Simulation summary

crystal & system & functional & remark & energy of the final state relative to the neutral site alone and H2 in the gas [eV] \\
\hline
regular Si-O bond near the a-SiO$_2$/a-InGaZnO$_4$ interface & 0.1 Å into the amorphous InGaZnO4 from interface 2, total charge 0, reaction: Si-O + H2 → Si-H + H-O & r2SCAN & one path at one site in one model; an end point may not be fully relaxed; the path dips below its end; the products have a lower arrangement; not checked against measurements & 1.54 \\
O monovacancy close to the am-Al$_2$O$_3$/beta-Ga$_2$O$_3$($\bar{2}$01) heterointerface & 1.4 Å into the amorphous Al2O3 from interface 1, total charge 0, reaction: the O vacancy + H2 → 2 H on its cations & r2SCAN+rVV10 & one path at one site in one model; not checked against measurements & -0.70 \\
V_O near the a-Al$_2$O$_3$/a-In$_3$GaZn$_2$O$_8$ interface & 5.2 Å into the amorphous Al2O3 from interface 1, total charge 0, reaction: the O vacancy + H2 → 2 H on its cations & HSE06 & one path at one site in one model; may include a change elsewhere in the stack; not checked against measurements & -0.53 \\
an O vacancy near the interface of amorphous HfO2 on amorphous InGa3Zn2O8 & 0.7 Å into the amorphous InGa3Zn2O8 from interface 1, total charge 0, reaction: the O vacancy + H2 → 2 H on its cations & HISS & one path at one site in one model; an end point may not be fully relaxed; may include a change elsewhere in the stack; the products have a lower arrangement; not checked against measurements & 1.32 \\